Computed values

When RhMn2Ti (#123) is calculated with r²SCAN, the magnetic moment is 0.17 μB per atom.

When Ta2WC3 (P-3m1) (compare: mixture) is calculated with BEEF-vdW, the energy of formation ΔEf at the BEEF-vdW level is -0.279 eV per atom, the formation energy uncertainty from the BEEF-vdW ensemble is 0.189 eV per atom, the ensemble spread of the energy of decomposition into competing phases is 12 meV atom⁻¹ and the proportion of ensemble members predicting it to be more stable than the competing-phase mixture is 0.00 %.